When Nb on Si's site in diamond cubic Si in Fd-3m (charge -1, spin 1, about Td symmetry, nucleus: Si with 3 Si at 2.34 Å and 1 Nb at 2.50 Å, 2.5 Å from the atom with the most spin, mean of 4 alike) is calculated with DD-PBE0 on HSE06 geometries (remark: the isotropic part lacks core polarization), the ²⁹Si isotropic hf coupling (Axx + Ayy + Azz)/3 is 26.1 MHz and the axial spin-dipolar term b of the ²⁹Si A-tensor (A∥ = a_iso + 2b) is 0.65 MHz.
When tetragonal (P42/nmc) Hf0.5Zr0.5O2 with Cr on 18.8% of the cation sites and compensating vacancies on 4.69% of the O sites (stress-free, one quasi-random Hf13Zr13Cr6O61 cell) is calculated with r2SCAN+rVV10 (remark: not checked against measurements; the tetragonal cell is distorted, and is tetragonal only on average), the polycrystalline bulk modulus in the Hill approximation is 187 GPa and the shear modulus (Voigt–Reuss–Hill average) is 68 GPa.
We ran scalar-relativistic r2SCAN on an isolated neutral H–Si atom pair (lowest electronic state found) and found that its relative energy E_rel of the second-lowest vs. the lowest electronic configuration found at 0.9 Å is 0.88 eV and its relative energy E_rel of the second-lowest vs. the lowest electronic configuration found at 1 Å is 0.99 eV.
When the gas-phase reaction YHCl2 → YCl2 + H is calculated with r2SCAN-D4//PBE0-D3(BJ) (remark: not checked against measurements), the bond strength as the dissociation enthalpy at T = 298 K is 286.9 kJ/mol.